Simulation summary

Experiment gives Zr3N4 (cubic, I-43d) a bulk modulus of 224 GPa. We ran r²SCAN on Zr3N4 (space group C2/m) and found that its incompressibility is 194 GPa.

When Na2Ge2O5 (space group C2/m) is calculated with GGA-PBEsol, the incompressibility is 65 GPa.

We ran GGA-PBEsol on VPd2Ag (space group P4/mmm) and found that its incompressibility is 178 GPa.

When CaZn2GaSi (space group I4mm) is calculated with HSE, the incompressibility is 67 GPa.

We ran r²SCAN on Ti3VRu4 (space group Im-3m) and found that its incompressibility is 240 GPa.

We ran MACE-MPA-0 (machine-learned potential) on SrCu2GeP (space group I4mm) and found that its incompressibility is 71 GPa.

When Ti4PdAg (space group Cmmm) is calculated with EAM (force field) (remark: doubtful: it relaxed to a cell whose proportions differ from the given one's by over 8%), the incompressibility is 108 GPa.

When MgCu2SnSe4 (space group P-42m) is calculated with GGA-PBEsol, the incompressibility is 61 GPa.

When CaCdBr2 (space group R-3m) is calculated with GGA-PBEsol, the incompressibility is 8 GPa.

We ran HISS+SOC on CaPbSeO6 (space group P312) and found that its incompressibility is 111 GPa.

When Al2Ga3BP6 (space group Pmm2) is calculated with GGA-PBEsol, the incompressibility is 94 GPa.

We ran GGA-PBEsol on YV2Al4 (space group I4/mmm) and found that its incompressibility is 119 GPa.

We ran r²SCAN on TiOsTe (space group F-43m) and found that its incompressibility is 174 GPa.

When Zn5AgSi (space group P4/mmm) is calculated with HSE, the incompressibility is 77 GPa.

When Nb3Co2Cu (space group P-3m1) is calculated with PET-OMat-S (machine-learned potential), the incompressibility is 176 GPa.

When Rb2Cu2SeTe (space group P-6m2) is calculated with PET-MAD-S 1.6 (machine-learned potential), the incompressibility is 34 GPa.

When BeZn3SeTe3 (space group Pmm2) is calculated with GGA-PBEsol, the incompressibility is 55 GPa.

We ran HSE on Ta4Mo (space group R-3m) and found that its incompressibility is 216 GPa.

Measurements on ZnTe (F-43m) find a bulk modulus of 51 GPa (cubic ZnS type, mean cation polyhedral modulus, equals crystal's by symmetry). We ran AFQMC on ZnTe and found that its incompressibility is 50 GPa.

When Hf2MoAg (space group P4/mmm) is calculated with PET-MAD-S 1.6 (machine-learned potential), the incompressibility is 124 GPa.

When Hf2Nb3Pt (space group R-3m) is calculated with GGA-PBEsol, the incompressibility is 178 GPa.

We ran GGA-PBEsol on Cd5HgSSe5 (space group R3) and found that its incompressibility is 53 GPa.

When AgSe2O5 (space group C2/c) is calculated with SevenNet-0+D3(BJ) (machine-learned potential), the incompressibility is 17 GPa.

When Ca2LaS3 (space group P-3m1) is calculated with GGA-PBEsol, the incompressibility is 69 GPa.